Task: estimate the r2SCAN result for Y3IrPtIn3 in P-6.
Answer: elastic constant (C11) 137 GPa, elastic constant (C12) 68.8 GPa, elastic constant (C13) 69.4 GPa, elastic constant (C33) 115 GPa and elastic constant (C44) 52.2 GPa